DFT results

crystal  space group  theory  remark  formation energy [eV per atom]  experiment
K$_{5}$PtCuO$_{2}$  P4/mmm  DFT-HSE06  doubtful: it includes the strain energy of another functional's geometry  -0.60  -
Sc4RhPt2Pd  R-3m  MACE-MPA-0 (machine-learned potential)  -  -1.11  -
baddeleyite-type titanium dioxide  P2$_{1}$/c  DFT (LDA)  doubtful: it includes the strain energy of another functional's geometry  -3.43  TiO2 (phase not stated): formation enthalpy -945.4 kJ/mol
In$_{4}$Ta$_{2}$O$_{11}$  P$\bar{1}$  DFT-r2SCAN  -  -2.28  -
ZnO  Pm-3m  DFT-PBEsol  -  -0.79  ZnO (P63mc): formation enthalpy -348.28 kJ/mol (298.15 K)
Ti6CoS2  P-62m  rMS-RPBEl  doubtful: it includes the strain energy of another functional's geometry  -0.76  -
HfPdP  P$\bar{6}$2m  DFT-HSE06  doubtful: it includes the strain energy of another functional's geometry  -1.14  -
Pb2Zn2SnSe5  R3m  DFT-PBEsol  -  -0.43  -
MnCr2TiSe6  R3  MS0  doubtful: it includes the strain energy of another functional's geometry  -0.82  -
MoRh$_{4}$  I4/mmm  TM  doubtful: it includes the strain energy of another functional's geometry  -0.08  -
YLuCl$_{2}$Br$_{4}$  C2  rev-vdW-DF2  -  -2.23  -
NbRuCoPt  Pmmm  DFT-r2SCAN  -  -0.35  -
Sr$_{3}$TiSnO$_{7}$  I4mm  MACE-MPA-0+D3(BJ) (machine-learned potential)  -  -2.95  -
MgScIr4  F-43m  optB88-vdW  -  -0.50  -
C$_{18}$H$_{10}$Cl$_{2}$N$_{2}$O$_{4}$  P2$_{1}$/c  r2SCAN+D3(BJ)  -  -0.22  -
Cu$_{2}$CdTiSeS$_{3}$  P1  SevenNet-l3i5 (machine-learned potential)  -  -0.66  -